Simulation summary

According to DD-r2SCANH, substitutional Ca on the K site (9-fold site) in KInBr3 (P-3, #147) (sublattice concentration 1/8) has a calculated largest energy gap near the Fermi level of 2.216 eV, a calculated HOMO-LUMO gap of 1.866 eV, a total spin magnetic moment of the cell of 1 μ_B and a largest atomic spin magnetic moment of 0.272 μ_B.
According to PBEsol, substitutional Nb on the Sc site in ScZrRh2 (P4/mmm, #123) (sublattice concentration 1/8) has a ΔE_sub of 1.66 eV.
At the r2SCAN level, a neutral Cd vacancy (site 1 of 2) in Cd2HgZn3Te6 (Pm) (24-atom cell) shows an avg. 1NN radial relaxation around the defect (+ outward, − inward) of -0.201 Å and a largest displacement of a host atom of 0.243 Å.
At the PBEsol level, Cu substituting for Ni (next to 8 Al, 4 Ir, 1 Ni and 1 Pt) in IrPtNi2Al4 (Cm) (1 in 8) shows an electronic DOS in a window of about ±0.4 eV centered on the Fermi energy of 0.413 states/eV per atom.